ZrTiO4 (space group P21), (100) surface, 4.8 Å film / MACE-MPA-0 (machine-learned potential) / surface energy: 0.88 J m-2
W3Nb2(110) slab (space group C2/m, No. 12), thickness t = 8.5 Å / PBEsol / surface energy: 3.41 J m-2